Simulation summary

UFe4Al8 (space group I4/mmm); DFT (r2SCAN); resistivity times mean free path along worst axis: 23.4 ×10⁻¹⁶ Ω m²; spin polarisation of current: -1 %
Sc4Co2PtZn (space group R-3m); DFT (r2SCAN); resistivity times mean free path along worst axis: 36.0 ×10⁻¹⁶ Ω m²
Sr2PdCu3Sb4 (space group P-4m2); DFT (r2SCAN); resistivity times mean free path along worst axis: 33.2 ×10⁻¹⁶ Ω m²
BaNiCrS3 (space group Cmcm); DFT (r2SCAN); resistivity times mean free path along worst axis: 167 ×10⁻¹⁶ Ω m²; spin polarisation of current: 100 %
Ba2Pd3As3 (space group Immm); DFT (r2SCAN); resistivity times mean free path along worst axis: 42.0 ×10⁻¹⁶ Ω m²
HfZr2Pd4As4 (space group Pm); DFT (r2SCAN); resistivity times mean free path along worst axis: 261 ×10⁻¹⁶ Ω m²
La2Al2Ge2C (space group C2/m); DFT (r2SCAN); resistivity times mean free path along worst axis: 138 ×10⁻¹⁶ Ω m²
LaSc2MgCu4 (space group R-3m); DFT (r2SCAN); resistivity times mean free path along worst axis: 17.6 ×10⁻¹⁶ Ω m²
Zr2Nb (space group P4/nmm); DFT (r2SCAN); resistivity times mean free path along worst axis: 17.8 ×10⁻¹⁶ Ω m²
HfMoGe (space group Pnma); DFT (r2SCAN); resistivity times mean free path along worst axis: 28.5 ×10⁻¹⁶ Ω m²
Ba2Cu2Al (space group Immm); DFT (r2SCAN); resistivity times mean free path along worst axis: 25.5 ×10⁻¹⁶ Ω m²
Ba6Ag5Bi (space group Immm); DFT (r2SCAN); resistivity times mean free path along worst axis: 38.7 ×10⁻¹⁶ Ω m²